DFT results

Compound	Case	Functional	Result
one Sc atom on a free-standing pristine TaS₂ monolayer with the trigonal prismatic 1H structure	TS for passing through the sheet	rev-vdW-DF2	energy cost of deforming the sheet 6.27 eV
one Pt atom on a free-standing pristine WSe₂ monolayer with the trigonal prismatic 1H structure	TS for passing through the sheet	r2SCAN+rVV10	energy cost of deforming the sheet 5.96 eV
single He atom on freestanding 1L h-BN with one V_B defect	at the saddle point for passage through the sheet	r2SCAN+rVV10	substrate deformation energy 0.65 eV; net magnetic moment 1 Bohr magnetons; size of the largest atomic moment that opposes the main one (in its PAW sphere) 0.65 μB; size of the largest atomic moment (in its PAW sphere) 0.66 μB
one Na atom on a free-standing InSe monolayer missing one Se atom from its upper face	TS for passing through the sheet	r2SCAN+rVV10	energy cost of deforming the sheet 1.55 eV